First-principles data

formula & space group & case & method & remark & result & observed \\
\hline
C1 N1 Rb1 & No. 160 & - & HSE12 & - & calculated smallest direct gap 7.763 eV & - \\
F6 Si1 Sr1 & No. 148 & - & LDA & - & energy of formation -4.0 eV per atom & - \\
Al2B4As3PSb2 & Cm & - & HSE06 & doubtful & mean electron mass 0.32 electron masses & - \\
Au7 Hf1 Pt1 & No. 44 & - & r2SCAN & - & bulk modulus 154 GPa & - \\
C1 Mg1 N2 & No. 166 & under uniaxial strain of -3% in the [0001] direction & G0W0+BSE & - & binding energy of the lowest direct exciton 1.046 eV; refractive index at 589 nm with excitons 1.917 & - \\
Al1 Lu1 O3 & No. 167 & - & r2SCAN & - & hole mass (harmonic mean over directions) 1.069 m_e & - \\
ordered Ba0.5Sr0.25Ca0.25S & No. 2 & - & PBEsol & - & energy of formation -2.1 eV per atom & - \\
Co4AsP3Se4 & Cm & - & r2SCAN & - & energy of formation -0.4 eV per atom & - \\
Co3 Ir3 Mo4 & No. 156 & - & PBEsol & - & energy of formation 0.1 eV per atom & - \\
CdI2-type ZrTe2 & - & under uniaxial strain of -2% in the [11-20] direction & r²SCAN+D3(BJ) & - & density of states within about 0.2 eV of the Fermi level 0.246 states/eV per atom; mean Fermi velocity 4.252 10⁵ m/s; energy relative to the unstrained cell 2.985 meV/atom; uniaxial stress, positive in tension -1.511 GPa & - \\
tetragonal WO3 & No. 130 & under uniaxial strain of +2.4% in the [100] direction & HSE06 & - & calculated smallest direct gap 1.642 eV & unstrained WO3 (P21/c): smallest direct gap 3.5 eV (direct optical gap, photoelectrochemical) \\
As1 Mn1 Na1 O4 & No. 82 & spin-parallel state & PBEsol & - & lattice constant a 5.004 Å; lattice constant c 8.739 Å; density 3.290 g/cm³; mean distance to the nearest neighbour 1.849 Å & - \\
C10H10F6IN2P & No. 12 & (100)-plane biaxial strain: -1.5% & r²SCAN+D3(BJ) & - & calculated smallest direct gap 3.823 eV & - \\
F2 O2 Pd1 & No. 2 & pressure: 0.5 GPa & LDA & doubtful: it relaxed to a cell whose proportions differ from the given one's by over 8% & volume 11 Å³ per atom & - \\
Hg2SnSiP4 & I-4 & on the lattice of Hg2GeSiP4 & PBEsol & - & elastic constant C33 120.9 GPa; elastic constant C44 46.95 GPa; Poisson's ratio (Hill average) 0.345; longitudinal speed of sound in a polycrystal 4.745 km/s; transverse speed of sound in a polycrystal 2.307 km/s; elastic Debye temperature 277.4 K & - \\
Li1 Na1 O4 S1 & No. 82 & - & RPA@r²SCAN & doubtful: it includes the strain energy of another functional's geometry & energy of formation -2.0 eV per atom & - \\